First-principles data

LiInCo₄Se₈ [No. 216]
functional: r2SCAN
remark: without LO-TO splitting
highest-frequency Γ mode without LO–TO splitting: 338 cm^-1

NbWO₄ [No. 65]
functional: PBE
remark: without LO-TO splitting
highest-frequency Γ mode without LO–TO splitting: 658 cm^-1

chalcopyrite copper gallium sulfide
functional: rSCAN
calculated minimum direct energy gap: 1.030 eV
experiment: band gap = 2.49 eV (chalcopyrite, direct)

RuPtPdNi [Pmmm], on the lattice of FePtPdNi
functional: PBE
electronic density of states near the Fermi level (within about 0.2 eV): 1.520 states/eV per atom
largest single-site spin moment (m_max): 0.000 μB